Calculated properties

crystal & symmetry & system & method & result \\
\hline
Pd2AgSn & P4/mmm & - & PBEsol & C13 145.2 GPa; C33 181.5 GPa; C44 66.13 GPa; ν_VRH 0.380; longitudinal sound velocity v_l (polycrystalline) 4.294 km/s; transverse elastic wave velocity in the polycrystal 1.892 km/s \\
Al2CdZr & P4/mmm, No. 123 & in the unit cell of ZrGaAl2 & HSEsol+SOC & C13 79.75 GPa; C33 252.3 GPa; C44 90.34 GPa; ν_VRH 0.238; longitudinal sound velocity v_l (polycrystalline) 6.545 km/s; transverse elastic wave velocity in the polycrystal 3.835 km/s \\
Ni2TiZn & P4/mmm, No. 123 & - & HSEsol & C13 157.7 GPa; C33 172.7 GPa; C44 75.78 GPa; ν_VRH 0.371; longitudinal sound velocity v_l (polycrystalline) 5.462 km/s; transverse elastic wave velocity in the polycrystal 2.470 km/s \\
BaHSeI & P63mc & - & PBEsol & C13 11.26 GPa; C33 22.92 GPa; C44 8.18 GPa; ν_VRH 0.382; longitudinal sound velocity v_l (polycrystalline) 2.346 km/s; transverse elastic wave velocity in the polycrystal 1.027 km/s \\
BLiMgN2 & I-4m2, No. 119 & - & PBEsol & C13 65.59 GPa; C33 167.7 GPa; C44 9.84 GPa; ν_VRH 0.370; longitudinal sound velocity v_l (polycrystalline) 7.903 km/s; transverse elastic wave velocity in the polycrystal 3.593 km/s \\
Al5CoCu3Ni & P4mm, No. 99 & - & r2SCAN & C13 128.0 GPa; C33 188.2 GPa; C44 121.9 GPa; largest atomic spin magnetic moment 0.846 μB; ν_VRH 0.284; longitudinal sound velocity v_l (polycrystalline) 6.532 km/s \\
Al2Mg3Se6 & R3, No. 146 & - & r2SCAN & C13 23.63 GPa; C33 75.97 GPa; C44 16.44 GPa; ν_VRH 0.292; longitudinal sound velocity v_l (polycrystalline) 4.182 km/s; transverse elastic wave velocity in the polycrystal 2.266 km/s \\
MnTa2 & I4/mmm, No. 139 & - & vdW-DF-cx & C13 178.6 GPa; C33 375.4 GPa; C44 101.3 GPa; ν_VRH 0.316; longitudinal sound velocity v_l (polycrystalline) 5.077 km/s; transverse elastic wave velocity in the polycrystal 2.633 km/s \\